DFT results

[HSE06 on r2SCAN geometries] amorphous In-Zn oxide (In:Zn = 5:1), O atom (bonded to 3 In at 2.12 to 2.22 Å), defect-free, quenched sample 6 (remark: such values missed their lab check; a learned potential made the glass): C_Q(¹⁷O) = -2.00 MHz
[r2SCAN] amorphous indium gallium zinc oxide with an atomic ratio of In:Ga:Zn = 2:1:2, In atom (bonded to 5 O; 3.29 Å from the defect) at an O vacancy holding two H (charge +2; as one H on metal and a hydroxyl; the missing O was bonded to 1 In, 1 Ga and 1 Zn; nearest metals Ga at 1.7 Å, In at 2.3 Å, Zn at 2.4 Å, In at 3.3 Å and Zn at 3.4 Å) (remark: not checked against measurements; a learned potential made the glass; without the cell's charged background, about 0.2 eV higher per unit of positive charge; with the core hole its sign may differ): initial-state indium 1s core-electron binding energy minus its mean value in the film without defects = -0.12 eV, In 1s BE shift (initial state only, same atom, defective minus pristine) = 0.08 eV
[DD-PBE0 on HSE06 geometries] MgO (Fm-3m), (B_Mg + Li_Mg) complex, charge +1, spin 1/2, about Cs symmetry, nucleus: O with 6 Mg at 2.08 to 2.14 Å, 2.89 Å from the atom with the most spin, mean of 2 alike (remark: HSE06, which gave the structure, may spread the hole too far): isotropic hyperfine parameter a for ¹⁷O = -3.30 MHz, ¹⁷O dipolar hyperfine coupling T (A∥ = a_iso + 2T) = -5.36 MHz, e²qQ/h for ¹⁷O = -0.69 MHz, local spin population from Voronoi analysis = 0.029 electrons
[ωB97M-V//r2SCAN+rVV10] InP (110) surface, no adsorbates, etch step *PH2 + *PH → *P + PH3(g) (PH3 forming from PH2 and a neighbouring PH; once the site has reacted with 3 HCl), 1.47 nm² surface cell (remark: not checked against measurements; a higher saddle may lie on the way; the initial surface may have a lower form; the reference surface relaxed to a lower form; the saddle covers only a later part of the step; the saddle covers only part of the step): barrier for the reverse step, starting from the adsorbed products = 0.52 eV